Calculated properties

Formula	Symmetry	System	Theory	Remark	Result
monoclinic HfO2	P21/c	Os on Hf's site, charge -1, spin 1/2, about C1 symmetry, nucleus: O with 1 Os at 2.01 Å and 2 Hf at 2.01 to 2.12 Å, 2.01 Å from the atom with the most spin	DD-PBE0 on HSE06 geometries	-	a_iso(¹⁷O) -1.90 MHz; anisotropic ¹⁷O hyperfine coupling constant b (A∥ = a + 2b) -6.05 MHz; ¹⁷O quadrupole coupling constant -3.43 MHz; ∫(ρ↑ − ρ↓) dV over the atom's Voronoi cell 0.041 electrons
LiF(100)	-	ligand transfer F* + SiH2Cl2 → Cl* + SiH2FCl, which hands Cl to a top Li atom (originally bonded to 5 F), 1.18 nm² cell	HSE06-D3(BJ)//r2SCAN+rVV10	r2SCAN+rVV10 missed its lab check on barriers; a higher saddle may lie on the way; a lower path may exist; the saddle may be that of another motion	reaction barrier with respect to the adsorbed reactant 1.00 eV; E_TS − E_separated reactants 0.48 eV; E_a,rev (from the adsorbed products) 1.29 eV; overall barrier height with desorption, max(E_j − E_i) for state j after state i 1.00 eV
BF3 on hydroxylated β-Ga2O3(010) with 5.8 μ1-OH and 5.8 bridging OH per nm²	-	molecular adsorption, coverage 0.73 nm⁻²	r2SCAN+rVV10	a bond of the surface opens	net atoms-in-molecules (Bader) charge on the adsorbate -0.06 e; vacuum-level change caused by the adsorbate 0.17 eV
wurtzite aluminum nitride	-	Os-on-Al substitution, charge 0, spin 1/2, about Cs symmetry, nucleus: Al with 4 N at 1.88 to 1.91 Å, 3.25 Å from the atom with the most spin	HSE06 hybrid DFT	-	e²qQ/h of ²⁷Al 3.26 MHz; asymmetry parameter of the electric-field-gradient (EFG) tensor 0.46; ∫(ρ↑ − ρ↓) dV over the atom's Voronoi cell 0.004 electrons; l = 0 projected spin population in the atom's PAW sphere 0.001 electrons; p contribution to the site's PAW-sphere spin magnetisation 0.001 electrons; atomic d spin population ρ_d (PAW sphere) 0.001 electrons
SiO2/Si0.5Ge0.5(001) strained to Si	-	Ge atom (bonded to 2 Si at 2.41 to 2.58 Å and 2 Ge at 2.45 to 2.46 Å; 4.2 Å from the defect's centre; 7.7 Å into the Si0.5Ge0.5 from the other interface) at interstitial H (charge -1; 7.9 Å into the Si0.5Ge0.5 from the interface) in a stack	r2SCAN ΔSCF on HSE06 geometries	atoms' shifts narrowly missed their lab check; one small model of the interface; the alloy is an ordered stand-in	shift in the germanium 2p core-electron binding energy from its mean inside the pristine Si0.5Ge0.5 -0.69 eV
orthorhombic Hf0.5Zr0.5O2(100) slab supported on non-crystalline SiO2	-	O vacancy with added N (charge -1; 0.8 Å into the orthorhombic Hf0.5Zr0.5O2 from the interface; nearest its centre are N at 0.0 Å, Zr at 2.0 Å and Hf at 2.0 Å) in a stack	PBEsol on HSE06 geometries	atoms' shifts narrowly missed their lab check; one small model of the interface; the alloy is an ordered stand-in	Zr 3d ΔBE due to the defect (initial state, single atom, r = 2.0 Å from the defect centre) -0.72 eV; Hf 4f ΔBE due to the defect (initial state, single atom, r = 2.0 Å from the defect centre) -0.71 eV; Hf 4f ΔBE due to the defect (initial state, single atom, r = 2.6 Å from the defect centre) -0.19 eV; initial-state O 1s core-electron binding energy shift (ΔCEBE) induced by the defect on one atom lying 2.7 Å from its centre, the 3rd of 3 classes at that radius from highest to lowest value -0.40 eV; defect-induced initial-state O 1s binding-energy shift for one atom 2.7 Å from the defect center (2nd highest value among 3 site types at that distance) -0.28 eV; initial-state contribution to the defect-induced O 1s binding-energy shift ΔE_B of an individual atom 2.7 Å from the defect center (algebraically largest of 3 distinct shifts at that distance) -0.21 eV
α-cristobalite SiO2(101) with 4.9 single silanols per nm²	-	band of the C-C stretch of CH bonded to two C and Ru (the lower in wavenumber of 2 such; one mode per cell) at the reacting site before the step O-Ru(C5H5)* + H2O + H2O → O-Ru(OH)* + CpH + H2O (earlier: RuCp2 binds at O-H and loses Cp as CpH), 1.6 nm² cell	r2SCAN+rVV10	-	mean bond distance of the stretching bonds 1.435 Å; longitudinal interatomic force constant (Cartesian IFC) of the bond 27.6 eV/Å²; portion of the band attributable to the stated motion 77 %
t-phase Hf0.5Zr0.5O2 (P42/nmc) with 3.12% Zn (cation-site basis) and 1.56% compensating O vacancies (O-site basis)	-	Zr16Hf15ZnO63 SQS supercell, one configuration, matched to the polar phase's (111) plane at 0% biaxial strain, own lowest-energy orientation	HSE06 on r2SCAN+rVV10 geometries	not checked against measurements	theoretical bandgap (counting any defect levels) 5.7 eV
amorphous In-Ga-Zn-O (In:Ga:Zn = 1:3:2)	-	O atom (neighbours Zn at 1.98 Å (which has 4 O), Zn at 2.02 Å (5 O), Ga at 2.03 Å (5 O), In at 2.07 Å (4 O)), defect-free, melt-quenched sample 7, broadened by 1 eV, energy scale aligned to the experimental peak of ZnO	r2SCAN with a full core hole	not checked against measurements; a learned potential made the glass	σ_peak (O K-edge absorption, 1st of 4 peaks) 0.97 Mb; O K-edge XANES peak height (absolute cross section, 2nd of 4 peaks) 0.71 Mb; oxygen K-edge X-ray absorption cross section at peak 3 of 4 0.69 Mb; O K-edge XAS peak cross-section (peak 4 of 4) 0.62 Mb
reaction Ru(CH2CHCHCH2)(PhEt)* + O* → Ru(cyclo[C(CH2CH2)CHCHCHCHCH])(CH2CHCHCH2)* + OH* on Ru(10-15) precovered with 5.9 O per nm²	-	1.69 nm² cell, PhEt: ethylbenzene	rev-vdW-DF2	the layer rearranges into a higher form than its reference, and a lower one may exist; the search may have missed a lower arrangement of the layer; further bonds break past the saddle	C–H distance in the transition state, breaking bond 1.49 Å; H–O distance in the transition state, forming bond 1.15 Å; modulus of the imaginary harmonic frequency of the transition structure on a rigid slab 1154 cm^-1; transition-state net Bader charge of the adsorbate -0.58 e; ZPE difference between transition state and initial state -0.22 eV
(110) ZnF2 surface	-	ligand transfer F* + SnCl4 → Cl* + SnFCl3, which hands Cl to a top Zn atom (originally bonded to 5 F), simulation cell with a 1.65 nm² cross-section parallel to the surface	r2SCAN+rVV10	-	Cl-Zn separation at the saddle point (bond formed in the reaction) 2.38 Å; Sn-F separation at the saddle point (bond formed in the reaction) 2.06 Å; Sn-Cl separation at the saddle point (bond broken in the reaction) 3.52 Å; lower bound on the barrier's imaginary frequency along the reaction coordinate at the transition state 24 cm^-1
a bilayer of WSiGeN4 (N-Si-N-W-N-Ge-N from the bottom) on WSiGeN4 (N-Ge-N-W-N-Si-N from the bottom) sliding from AbBcBbA BcCaCcB to AbBcBbA CaAbAaC stacking	-	sites lettered from the bottom, anions in capitals	DFT-LDA	not checked against measurements	Frenkel-Kontorova shear soliton energy 1.534 eV/nm; tensile DW energy (FK model) 2.597 eV/nm; Frenkel–Kontorova width of a tensile-type domain wall 12.20 nm
wurtzite gallium nitride	No. 186	Ga self-interstitial paired with a Cd-on-Ga substitution, charge +1, spin 1/2, about Cs symmetry, nucleus: Ga with 3 N at 1.93 to 2.02 Å, 1 Cd at 2.43 Å and 5 Ga at 2.46 to 2.60 Å, part of the defect and with the most spin	HSE06 hybrid DFT	this charge is never the stable one; the isotropic part lacks core polarization	⁶⁹Ga principal hyperfine coupling constant (smallest in magnitude) 4187 MHz; ⁶⁹Ga principal hyperfine coupling constant (second largest in magnitude) 4187 MHz; ⁶⁹Ga principal hyperfine coupling constant (largest in magnitude) 4378 MHz
NbAl3	I4/mmm	Ru migration by the vacancy mechanism, starting from Ru on Al's site and a vacancy of Al, whose lowest pair has Ru moved to Nb's site, rich limits set by the pure elements or spontaneous vacancies, ignoring other compounds	r2SCAN meta-GGA	this method missed its lab check; diffusion in real samples may be far faster	activation energy for diffusion including vacancy formation in the niobium-rich limit 2.87 eV; activation energy for diffusion including vacancy formation in the aluminum-rich limit 3.51 eV
Co	P63/mmc	under a constant hydrostatic tension of 2 GPa, in shear on (0001) along [1-100], other stresses relaxed, stress and strain counted from the hydrostatic state	DFT (PBEsol)	-	Co–Co distance for the most elongated Co–Co neighbor pair under 0% shear strain 2.447 Å; Co–Co distance for the most elongated Co–Co neighbor pair under 1.4% shear strain 2.463 Å; Co–Co distance for the most elongated Co–Co neighbor pair under 3.5% shear strain 2.493 Å; Co–Co distance for the most elongated Co–Co neighbor pair under 7% shear strain 2.560 Å; Co–Co distance for the most elongated Co–Co neighbor pair under 8.8% shear strain 2.609 Å; Co–Co distance for the most elongated Co–Co neighbor pair under 9.3% shear strain 2.627 Å
Si₂Ge≡Ge• centre near the SiO2/relaxed Si0.75Ge0.25(001) interface	-	0.9 Å into the Si0.75Ge0.25 from interface 1, total charge 0, reaction: Ge• + HCl → Ge-Cl + H	LC-ωPBE	one path at one site in one model; an end point may not be fully relaxed; not checked against measurements	ΔE of reaction, isolated reactants to isolated products 1.13 eV
monoclinic ZrO2	P21/c	Ga on Zr's site next to Ga on Zr's site, charge -1, spin 1/2, about C1 symmetry, nucleus: O with 4 Zr at 2.15 to 2.29 Å, 2.85 Å from the atom with the most spin	r2SCAN on HSE06 geometries	this charge is never the stable one	¹⁷O quadrupole coupling constant 0.65 MHz; ∫(ρ↑ − ρ↓) dV over the atom's Voronoi cell 0.016 electrons
Ni3Al	Pm-3m	P trapped at a vacancy of Ni	r2SCAN+rVV10 on rescaled r2SCAN geometries	not checked against measurements; run without spin, though r2SCAN would give the crystal moments	common logarithm of the vacancy content per matrix atom that puts half of the P in P–vacancy complexes at 100 °C -47.3; common logarithm of the vacancy content per matrix atom that puts half of the P in P–vacancy complexes at 400 °C -26.9; common logarithm of the vacancy content per matrix atom that puts half of the P in P–vacancy complexes at 800 °C -17.4
δ-ZnCl2(100)	-	reaction Zn* + 2 Cl* + 2 H2O(g) → Zn vacancy + Zn(OH)2(g) + 2 HCl(g) at a top Zn atom (originally bonded to 4 Cl), 1.82 nm² cell	rev-vdW-DF2//r2SCAN+rVV10	r2SCAN+rVV10 missed its lab check on which materials etch	overall reaction energy per removed atom 4.00 eV
one oxygen atom introduced into the amorphous W39Si23N38 structure	-	averaged over cells, excluding ZPE	PBEsol on rescaled r2SCAN geometries	not checked against measurements; a cell of the glass isn't fully settled; the settled glass's own saddles weren't calculated, which makes the barrier unsure; a lower path may have been missed; for H in metallic glasses such barriers are mostly above the measured ones; a learned potential made the glass	permeability activation energy E_Φ per atom referenced to ³O2(g) -0.65 eV
substitutional Si on the C site near the SiO2/4H-SiC(1-100) interface	-	distance to interface 1: 1.9 Å, within 4H-SiC, site coordination: 4 Si	HSE06 hybrid DFT	one site in one model; this method missed its lab check	effective correlation energy U_eff at charge state +1 0.71 eV
amorphous indium zinc oxide with an atomic In:Zn ratio of 1:3	-	Zn atom (bonded to 4 O at 1.92 to 2.03 Å), quenched sample no. 7, free of defects	LAK on r2SCAN geometries	such values missed their lab check; a learned potential made the glass	zinc-67 quadrupolar coupling C_Q 25.1 MHz
otherwise uncovered (110) surface of AlSb	-	reaction C2H5* + H* → C2H6(g) (recombinative desorption) at two bonded surface atoms (Al-C2H5 and Sb-H), cell cross-section 1.61 nm² parallel to the surface	r2SCAN+rVV10	this method missed its lab check on barriers	activation energy 1.10 eV; activation energy of the reverse reaction starting from the adsorbed products 1.49 eV
amorphous In-Ga-Zn-O (In:Ga:Zn = 4:1:1)	-	In atom (bonded to 5 O and 1 H; to 6 O without the defect; 2.08 Å from the defect) at an O vacancy holding one H (charge +1; as H on metal; the missing O was bonded to 4 In; nearest metals In at 2.1 Å, In at 2.2 Å, In at 2.3 Å, In at 2.8 Å and In at 3.8 Å)	HSE06 on r2SCAN geometries	such values missed their lab check, which had only other elements; a learned potential made the glass	¹¹⁵In NQCC (C_Q) 263 MHz
bare Rh(111) surface	-	band of the symmetric Rh-C stretch of C bonded to O and three Rh (mixed with the motion of the slab's own bonds; one mode per cell) at the reacting site after the step Ni(CO)4 → Ni(CO)3* + CO*, cell covering 1.0 square nanometres	DFT (PBEsol)	the product may have lower forms	mean bond distance of the stretching bonds 2.057 Å
aqueous cleavage of the Si-C bond of SiF3-C≡CH (a cluster model of a low-k film, as made or after a plasma) by acid hydrolysis with H3O⁺	-	microsolvated by 3 extra waters, 1 mol/L etchant, associative route	PBE0-D3(BJ)/SMD//B3LYP-D4	this method missed its lab check; probably too high, as the hydronium must stay beside the bond	ΔG(separated reactants → reactant complex) at 25 °C 34.7 kJ mol⁻¹; G(TS1) − ΣG(isolated reactants) at 25 °C (Si–O bond formation and 2 H transfers) 84.8 kJ mol⁻¹; Gibbs free energy of the intermediate (adduct) relative to the separated reactants at 25 °C 51.0 kJ mol⁻¹; ΔG‡(TS2) with respect to the separated reactants for Si–C scission with H transfer at 25 °C 117.8 kJ mol⁻¹; Gibbs free energy of the product complex relative to the separated reactants at 25 °C -19.7 kJ mol⁻¹
4H-silicon carbide	-	N-on-C substitution paired with a Cl-on-C substitution, 4H polytype, charge -1, spin 1/2, on the hexagonal site of C and the hexagonal site of C, about C1 symmetry, nucleus: C with 4 Si at 1.84 to 1.90 Å, 1.84 Å from the atom with the most spin	r2SCAN on HSE06 geometries	-	∫(ρ↑ − ρ↓) dV over the atom's Voronoi cell 0.031 electrons
gaseous Hf(CH2tBu)Cl3	-	name: trichloro(neopentyl)hafnium	binary-encounter-Bethe (BEB) theory on G0W0 levels//ωB97X-D3(BJ)	not checked against measurements	total electron-impact ionization cross section at 70 eV 28.8 Å²; total electron-impact ionization cross section at 100 eV 27.7 Å²; total electron-impact ionization cross section at 200 eV 21.6 Å²; total electron-impact ionization cross section at 500 eV 12.4 Å²; total electron-impact ionization cross section at 1000 eV 7.49 Å²
amorphous In-Ga-Zn-O (In:Ga:Zn = 10:1:1)	-	O atom (bonded to 3 In and 1 Ga; 3.86 Å from the defect) at an O vacancy (charge +2; the missing O was bonded to 2 In and 1 Zn; nearest metals Zn at 1.9 Å, In at 2.2 Å, In at 2.3 Å, In at 3.2 Å and In at 3.5 Å)	r2SCAN meta-GGA	such values missed their lab check; a learned potential made the glass	oxygen-17 quadrupolar coupling C_Q 3.78 MHz; EFG tensor asymmetry 0.36
V_O–F complex near the Al2SiO5/GaN(0001) interface	-	0.8 Å inside the a-Al2SiO5 layer, measured from interface 1 with the Ga-face (0001) of GaN	HSE06 hybrid DFT	one site in one model; shallow levels aren't counted	stable charge from the valence band maximum to the conduction band minimum of GaN 1 e
Al3As4In	No. 215	Ti-on-Al substitution, atomically ordered alloy, each species in equilibrium with its pure elemental phase	r2SCAN with HSE06 band edges	not checked against measurements	formation energy (E_F = E_g/2) 0.65 eV; favoured charge state with the Fermi energy at the middle of the band gap 0.00 e
zirconium silicate (ZrSiO4)	No. 141	P-on-Si substitution paired with a N-on-O substitution, charge 0, atom: N with 1 P at 1.56 Å and 2 Zr at 2.12 to 2.23 Å, part of the defect	r2SCAN meta-GGA	-	ground-state q_Bader(N) -1.90 e